When the LaIrGe(112) surface (I4₁md) (Ir-terminated, with La beneath) is calculated with r²SCAN, the workfunction is 3.50 eV.
When the (110) surface of CoPt3 (Pm-3m) (ending in 2 Pt over CoPt) is calculated with r²SCAN, the workfunction is 4.90 eV.
We ran r²SCAN on the Pd₁₃Ge₂(023) surface (P1̄) (Pd₁₃Ge₂-terminated, with Pd₁₃Ge₂ beneath) and found that its workfunction is 5.02 eV.
We ran r²SCAN on the ZrNi₄As₂(100) surface (P4₂/mnm) (As-terminated, with Ni beneath) and found that its workfunction is 4.84 eV.
When the Zr₇S₁₂(011) surface (P1̄) (terminated by 2 S, with 2 Zr beneath) is calculated with r²SCAN, the workfunction is 5.13 eV.
When the U₄Tc₇Ge₆(111) surface (Im3̄m) (Tc-terminated, with 3 Ge beneath) is calculated with r²SCAN, the workfunction is 3.95 eV.
We ran r²SCAN on the YPd₂Ge₂(101) surface (I4/mmm) (terminated by a half layer of Y, with Pd beneath) and found that its workfunction is 3.64 eV.
When the (111) surface of ZrCoIrIn (F-43m) (ending in Zr over Ir) is calculated with r²SCAN, the workfunction is 2.96 eV.
We ran r²SCAN on the Ce₂Ni₅B₄(001) surface (C2/m) (terminated by a half layer of Ni, with Ce beneath) and found that its workfunction is 2.83 eV.
We ran r²SCAN on the Cu₃AsO₄(331) surface (P4̄3m) (terminated by CuAs (out of Cu₃As), with 2 O and Cu₃As beneath) and found that its workfunction is 4.53 eV.
When the SrAlGe(101̄1) surface (P6̄m2) (Ge-terminated, with Sr beneath) is calculated with r²SCAN, the workfunction is 3.57 eV.
We ran r²SCAN+rVV10 on the AsTeSe₄(201) surface (C2/m) (terminated by a half layer of Se, with Se and Te beneath) and found that its workfunction is 4.80 eV.